Calculations on a two-dimensional (2D) nanosheet of VPO$_{5}$ (P4/nmm) (2-layer) with TASK yield a m$_{h}$* (harmonic average over directions) of 1.562 m_0.
With PBEsol, we obtain for CaAgAuGeS$_{4}$ (C2) a m$_{h}$* (harmonic average over directions) of 0.439 m_0.
Calculations on NaSbSe2 (C2/m) with PBEsol (remark: doubtful) yield a m$_{h}$* (harmonic average over directions) of 0.594 m_0.
With AM05+U, we obtain for BeZn$_{3}$Se$_{2}$S$_{2}$ (Cmm2) a m$_{h}$* (harmonic average over directions) of 0.430 m_0, a G$_{Hill}$ of 38.40 GPa, an E$_{VRH}$ of 98.00 GPa, a frequency of the highest optical mode at Γ in the computed cell of 487.9 1/cm, an E$_{mix}$ (ref. BeZn$_{3}$Se$_{4}$ and BeZn$_{3}$S$_{4}$, both P-43m) of 12.00 meV per atom and a ν$_{VRH}$ of 0.276.
With r2SCAN+D3(BJ), we obtain for Cd$_{3}$Hg$_{2}$SeTe$_{4}$ (Imm2) a m$_{h}$* (harmonic average over directions) of 0.114 m_0.
Calculations on MgAl$_{2}$Se$_{2}$S$_{2}$ (C2) with LDA yield a m$_{h}$* (harmonic average over directions) of 1.037 m_0 and an E$_{mix}$ (ref. MgAl$_{2}$Se$_{4}$ and MgAl$_{2}$S$_{4}$, both I-42m) of 1.950 meV per atom.
With mBEEF, we obtain for LaScO$_{3}$ (P-6m2) a m$_{h}$* (harmonic average over directions) of 1.625 m_0.
Calculations on BaBi$_{2}$F$_{12}$ (P-1) with r2SCAN+D4 (remark: doubtful) yield a m$_{h}$* (harmonic average over directions) of 7.837 m_0.
Calculations on Al$_{3}$Ga$_{3}$P$_{5}$As (P1) with r2SCAN+D3(BJ)-ATM yield a m$_{h}$* (harmonic average over directions) of 0.286 m_0 and an E$_{mix}$ (ref. Ga$_{6}$P$_{5}$As and Al$_{6}$P$_{5}$As, both C2) of 3.831 meV per atom.
Calculations on CsSnF$_{3}$ (Pnma) with LDA (remark: doubtful: this method may have relaxed the cell to another structure than the given one) yield a m$_{h}$* (harmonic average over directions) of 1.733 m_0.
With r2SCAN+rVV10, we obtain for Tl$_{2}$ZrBr$_{6}$ (R-3) a m$_{h}$* (harmonic average over directions) of 1.436 m_0.
With LDA, we obtain for a two-dimensional (2D) nanosheet of Bi$_{2}$O$_{2}$BrI (P4mm) (2-layer) a m$_{h}$* (harmonic average over directions) of 0.475 m_0.
Calculations on ordered Hf$_{0.5}$Zr$_{0.5}$Cl$_{4}$ (P2) with rev-vdW-DF2 (remark: doubtful) yield a m$_{h}$* (harmonic average over directions) of 1.820 m_0.
Calculations on ZnCd5S5Se (P2) with r²SCAN yield a m$_{h}$* (harmonic average over directions) of 0.368 m_0, a G$_{Hill}$ of 18.73 GPa, an E$_{VRH}$ of 50.99 GPa, an E$_{mix}$ (ref. Zn$_{6}$S$_{5}$Se and Cd$_{6}$S$_{5}$Se, both C222) of 5.438 meV per atom, a ν$_{VRH}$ of 0.361 and a polycrystalline longitudinal elastic wave velocity v$_{l}$ of 4.229 km s⁻¹.
With PBEsol, we obtain for MgZn$_{3}$W$_{4}$N$_{8}$ (C2/m) a m$_{h}$* (harmonic average over directions) of 0.577 m_0 and an E$_{mix}$ (ref. MgWN$_{2}$ and ZnWN$_{2}$, both P63/mmc) of -2.194 meV per atom.
Calculations on Ti$_{4}$N$_{4}$SO (Cm) with LDA yield a m$_{h}$* (harmonic average over directions) of 3.068 m_0.
Calculations on Rb$_{6}$TeSF$_{2}$ (Fm-3m) with HLE17 yield a m$_{h}$* (harmonic average over directions) of 1.711 m_0.
Calculations on La$_{2}$Zr$_{2}$O$_{5}$Te$_{2}$ (I4/mmm) with r2SCAN+D3(BJ)-ATM yield a m$_{h}$* (harmonic average over directions) of 0.501 m_0.
Calculations on YMoN$_{3}$ (Ama2) with r²SCAN yield a m$_{h}$* (harmonic average over directions) of 0.832 m_0.
Calculations on MgCd$_{2}$SSe$_{2}$ (Cmc2$_{1}$) with r²SCAN yield a m$_{h}$* (harmonic average over directions) of 0.482 m_0.
Calculations on InAl$_{4}$AsSb$_{4}$ (R3m) with MS1 yield a m$_{h}$* (harmonic average over directions) of 0.179 m_0.
With r2SCAN+D3(BJ), we obtain for Sb$_{2}$SnTe$_{3}$Se$_{2}$ (P1) a m$_{h}$* (harmonic average over directions) of 0.697 m_0 and an E$_{mix}$ (ref. Sb$_{2}$SnSe$_{5}$ and Sb$_{2}$SnTe$_{5}$, both P1) of -12.14 meV per atom.
With r²SCAN, we obtain for Fr$_{3}$KBrCl$_{3}$ (Amm2) (remark: doubtful) a m$_{h}$* (harmonic average over directions) of 1.656 m_0.
With r²SCAN, we obtain for SrNb$_{2}$O$_{6}$ (C2/m) (remark: doubtful) a m$_{h}$* (harmonic average over directions) of 1.357 m_0.
Calculations on LaBi$_{3}$In$_{4}$O$_{12}$ (Pm) with PBEsol (remark: doubtful) yield a m$_{h}$* (harmonic average over directions) of 3.035 m_0.
With LDA, we obtain for InAl3O6 (Cm) a m$_{h}$* (harmonic average over directions) of 1.628 m_0.
Calculations on a two-dimensional (2D) nanosheet of ZnTe (R-3m) (3-layer) with r2SCAN+D3(BJ) yield a m$_{h}$* (harmonic average over directions) of 0.241 m_0.
With rev-vdW-DF2, we obtain for a sheet of W3MoS8 (Pm) (1 layer) a m$_{h}$* (harmonic average over directions) of 0.463 m_0.
Calculations on MgCu$_{2}$SiS$_{4}$ (I-42m) with r²SCAN yield a m$_{h}$* (harmonic average over directions) of 0.754 m_0.
Calculations on MgBe$_{2}$Zn$_{2}$S$_{5}$ (R3m) with PBEsol yield a m$_{h}$* (harmonic average over directions) of 0.516 m_0, a G$_{Hill}$ of 32.47 GPa, an E$_{VRH}$ of 85.59 GPa, an elastic stiffness coefficient c$_{11}$ of 127.4 GPa and an elastic stiffness coefficient c$_{12}$ of 50.97 GPa.
Calculations on CsLaSnF6 (P321) with PBEsol (remark: doubtful) yield a m$_{h}$* (harmonic average over directions) of 2.785 m_0.
With LDA, we obtain for a two-dimensional (2D) nanosheet of ScOBr (Pmmn) (3-layer) a m$_{h}$* (harmonic average over directions) of 1.125 m_0.